{"formula": "CaFeSi2O6", "sg": "C2/c", "xc": "LAK", "spin magnetic moment of Fe [μB]": 3.49}
{"formula": "cubic BaZrO3", "sg": "Pm-3m", "xc": "DFT (PBE)", "remark": "of the electrons alone, at long wavelengths", "optical refractive index": 2.21, "optical birefringence": 0.000}
{"formula": "fluorite uranium(IV) oxide", "xc": "r2SCAN0", "spin magnetic moment of U [μB]": 1.72, "expt.": "ordered moment = 1.8 μB (fluorite, for U, 0 K)"}
{"formula": "sinoite (disilicon dinitride oxide)", "xc": "DFT (PBE)", "formation energy per atom [eV per atom]": -1.61, "expt.": "formation enthalpy = -887.5 kJ/mol (sinoite, 298.15 K)"}